DFT results

Task: estimate the PBEsol on HSE06 geometries result for Tc on Zr's site in monoclinic ZrO2 in P21/c (charge -3, spin 1, about C1 symmetry, nucleus: O with 1 Tc at 1.98 Å and 2 Zr at 1.99 to 2.11 Å, 1.98 Å from the atom with the most spin) (remark: this charge is never the stable one; the ground state is unsure).
Answer: a_iso(¹⁷O) -1.07 MHz, anisotropic ¹⁷O hyperfine coupling constant b (A∥ = a + 2b) 3.58 MHz, ¹⁷O quadrupole coupling constant -1.53 MHz and site spin magnetisation (Voronoi-cell integration) 0.118 electrons

Task: estimate the PBEsol on HSE06 geometries result for a nearest-neighbor Ge_{Al}–Ge_{Al} pair in corundum (Al2O3) (charge +1, spin 1/2, about C3 symmetry, nucleus: O with 4 Al at 1.85 to 1.98 Å, 4.14 Å from the atom with the most spin, mean of 3 alike) (remark: this charge is never the stable one).
Answer: a_iso(¹⁷O) -5.51 MHz, anisotropic ¹⁷O hyperfine coupling constant b (A∥ = a + 2b) -0.81 MHz, ¹⁷O quadrupole coupling constant 2.09 MHz and site spin magnetisation (Voronoi-cell integration) 0.005 electrons

Q: What does DD-PBE0 on HSE06 geometries give for a vanadium-for-hafnium substitution in baddeleyite-type HfO2 (charge +2, spin 1/2, about C1 symmetry, nucleus: O with 1 V at 1.73 Å and 2 Hf at 2.25 to 2.44 Å, 2.58 Å from the atom with the most spin) (remark: a lower, rearranged state exists)?
A: The a_iso(¹⁷O) is -5.15 MHz, the anisotropic ¹⁷O hyperfine coupling constant b (A∥ = a + 2b) is -4.89 MHz, the ¹⁷O quadrupole coupling constant is -1.75 MHz and the site spin magnetisation (Voronoi-cell integration) is 0.027 electrons.

Task: estimate the PBEsol on HSE06 geometries result for a nearest-neighbor V_{Ga}–Hf_{Ga} pair in monoclinic Ga2O3 (charge 0, spin 1, on the Ga site with 4 O at a mean 1.84 Å and the Ga site with 4 O at a mean 1.84 Å, about C2h symmetry, nucleus: O with 4 Ga at 1.88 to 2.10 Å, 2.77 Å from the atom with the most spin, mean of 4 alike).
Answer: a_iso(¹⁷O) -0.67 MHz, anisotropic ¹⁷O hyperfine coupling constant b (A∥ = a + 2b) -3.61 MHz, ¹⁷O quadrupole coupling constant -2.14 MHz and site spin magnetisation (Voronoi-cell integration) 0.042 electrons